Calculated properties

* amorphous InGaZnO4 (cooled at 3 K/ps), Ga atom (bonded to 4 O; 2.69 Å from the defect) at interstitial H (charge -1; as a hydroxyl; nearest metals Ga at 2.4 Å, In at 2.7 Å, Ga at 2.7 Å, In at 2.9 Å and Ga at 3.2 Å): r2SCAN meta-GGA (remark: such values missed their lab check; a learned potential made the glass; it may ionize in a larger cell; metals trap two of the electrons, and in HSE06 such forms are almost never as stable as charge +1) gallium-71 quadrupolar coupling C_Q 12.0 MHz, quadrupolar asymmetry parameter ηQ 0.69